Calculated properties

crystal & case & theory & remark & result \\
\hline
a-InGaZnO₄ (low density, 4.75 g/cc) & O atom (bonded to 1 In, 1 Ga and 1 Zn; 2.90 Å from the defect) at an O vacancy holding two H (charge +2; as one H on metal and a hydroxyl; the missing O was bonded to 2 In and 1 Ga; nearest metals Ga at 1.7 Å, In at 2.0 Å, In at 2.3 Å, In at 3.6 Å and Zn at 4.6 Å) & r²SCAN & not checked against measurements; a learned potential made the glass; without the cell's charged background, about 0.2 eV higher per unit of positive charge; with the core hole its sign may differ & initial-state O 1s binding-energy shift (relative to its element's mean in the defect-free film) -0.44 eV; initial-state O 1s binding-energy shift (relative to the same atom without the defect) 0.11 eV \\
alpha-cristobalite SiO₂ (101) surface carrying 4.9 × 10¹⁴ single silanols/cm² & band of the rock of CH3 bonded to N (the 2nd highest in wavenumber of 3 such; one mode per cell) at the reacting site after the step O-Hf(C5H5)(NMe2)2* → O-HfH(C5H5)(NMe2)* + MeN=CH2 (earlier: HfCp(NMe2)3 binds at O-H and loses NMe2 as HNMe2), slab model with a cell area of 1.6 nm² & GGA-PBEsol & such values missed their lab check in r2SCAN+rVV10; the product may have lower forms & harmonic wavenumber 1097 cm-1 \\